Computed values

compound  symmetry  system  method  result  experiment
Co  Fm-3m  spins alternating (001) planes  r²SCAN  density 8.837 g/cm3; average nearest-neighbor distance ⟨d_NN⟩ 2.365 Å  Co (cubic, Fm-3m): density 8.79 g/cm³ (X-ray)
Zr2NP  R-3m  -  GGA-PBE  density 6.232 g/cm3; average nearest-neighbor distance ⟨d_NN⟩ 2.403 Å; lattice parameter along the a axis 3.438 Å; length of lattice vector c 17.75 Å; average Zr-site bond length (3 nearest neighbors) 2.320 Å  -
ZrNbC2  P4/mmm  -  GGA-PBE  density 7.148 g/cm3; average nearest-neighbor distance ⟨d_NN⟩ 2.285 Å; lattice parameter along the a axis 3.252 Å; length of lattice vector c 4.571 Å; average Zr-site bond length (6 nearest neighbors) 2.295 Å  -
B7N2P3As2  Imm2  -  GGA-PBEsol  density 3.960 g/cm3; average nearest-neighbor distance ⟨d_NN⟩ 1.857 Å; lattice parameter along the a axis 3.080 Å; unit-cell parameter b 3.086 Å; length of lattice vector c 30.57 Å; mean first-shell distance at the B site 1.860 Å  -